First-principles data

Q: What does r²SCAN give for AgCu₂Sc₂ (P4/mbm)?
A: The 3d orbital population per Sc atom (occupied states) is 1.9, the occupied Sc 3d band centre relative to EF is -1.91 eV, the 3d orbital population per Cu atom (occupied states) is 9.7, the occupied Cu 3d band centre relative to EF is -3.53 eV, the 4d orbital population per Ag atom (occupied states) is 9.8 and the occupied Ag 4d band centre relative to EF is -5.06 eV.

Q: What does r²SCAN give for RuNiBaP₂ (I4̄m2)?
A: The 3p orbital population per P atom (occupied states) is 3.9 and the occupied P 3p band centre relative to EF is -4.38 eV.

Q: What does r²SCAN give for AuNiLaCa (Amm2)?
A: The 5d orbital population per Au atom (occupied states) is 9.7 and the occupied Au 5d band centre relative to EF is -5.10 eV.

Q: What does r²SCAN give for Co₆ScP₄ (P6̄m2)?
A: The 3d orbital population per Sc atom (occupied states) is 2.0, the occupied Sc 3d band centre relative to EF is -3.37 eV, the 3d orbital population per Co atom (occupied states) is 7.9, the occupied Co 3d band centre relative to EF is -2.43 eV, the 3p orbital population per P atom (occupied states) is 3.7 and the occupied P 3p band centre relative to EF is -5.63 eV.

Q: What does r²SCAN give for Sc6Ir5Cu (Cmmm)?
A: The 3d orbital population per Sc atom (occupied states) is 1.9, the occupied Sc 3d band centre relative to EF is -2.88 eV, the 5d orbital population per Ir atom (occupied states) is 8.1, the occupied Ir 5d band centre relative to EF is -3.10 eV, the 3d orbital population per Cu atom (occupied states) is 9.7 and the occupied Cu 3d band centre relative to EF is -3.35 eV.

Q: What does r²SCAN give for Sn₃Ga₈In₃ (Immm)?
A: The 4p orbital population per Ga atom (occupied states) is 2.0, the occupied Ga 4p band centre relative to EF is -4.04 eV, the 5s orbital population per Sn atom (occupied states) is 1.5, the occupied Sn 5s band centre relative to EF is -6.54 eV, the 5p orbital population per Sn atom (occupied states) is 2.3 and the occupied Sn 5p band centre relative to EF is -3.37 eV.

Task: estimate the r²SCAN result for AlFeSc (Amm2).
Answer: 3d orbital population per Sc atom (occupied states) 1.9, occupied Sc 3d band centre relative to EF -1.58 eV, 3d orbital population per Fe atom (occupied states) 6.8, occupied Fe 3d band centre relative to EF -2.24 eV, 3p orbital population per Al atom (occupied states) 2.6 and occupied Al 3p band centre relative to EF -2.93 eV

Q: What does r²SCAN give for Pd6Cu5Sn (Cmmm)?
A: The 4d orbital population per Pd atom (occupied states) is 9.5, the occupied Pd 4d band centre relative to EF is -3.09 eV, the 3d orbital population per Cu atom (occupied states) is 9.8, the occupied Cu 3d band centre relative to EF is -2.26 eV, the 5s orbital population per Sn atom (occupied states) is 1.3 and the occupied Sn 5s band centre relative to EF is -8.52 eV.

Q: What does r²SCAN give for LiGaOS (Pmc21)?
A: The 4s orbital population per Ga atom (occupied states) is 0.7, the occupied Ga 4s band center relative to the valence band maximum is -6.32 eV, the 4p orbital population per Ga atom (occupied states) is 1.2, the occupied Ga 4p band center relative to the valence band maximum is -4.47 eV, the 2p orbital population per O atom (occupied states) is 5.1 and the occupied O 2p band center relative to the valence band maximum is -2.75 eV.

Task: estimate the r²SCAN result for Ga₂PtHf (Cmcm).
Answer: 5d orbital population per Hf atom (occupied states) 3.0, occupied Hf 5d band centre relative to EF -3.13 eV, 5d orbital population per Pt atom (occupied states) 8.9, occupied Pt 5d band centre relative to EF -4.67 eV, 4s orbital population per Ga atom (occupied states) 1.0 and occupied Ga 4s band centre relative to EF -8.04 eV

Q: What does r2SCAN+rVV10 give for C₈H₁₃CdCl₂N₅O₄ (P1̄)?
A: The 4d orbital population per Cd atom (occupied states) is 10, the occupied Cd 4d band center relative to the valence band maximum is -6.88 eV, the 2p orbital population per C atom (occupied states) is 2.3, the occupied C 2p band center relative to the valence band maximum is -5.99 eV, the 2p orbital population per O atom (occupied states) is 4.7 and the occupied O 2p band center relative to the valence band maximum is -4.21 eV.

Task: estimate the r2SCAN+rVV10 result for C₈H₁₈F₆O₆P₂S₂ (R3̄m).
Answer: 2p orbital population per C atom (occupied states) 3.0, occupied C 2p band center relative to the valence band maximum -4.57 eV, 1s orbital population per H atom (occupied states) 0.6, occupied H 1s band center relative to the valence band maximum -4.50 eV, 3p orbital population per P atom (occupied states) 2.1 and occupied P 3p band center relative to the valence band maximum -4.17 eV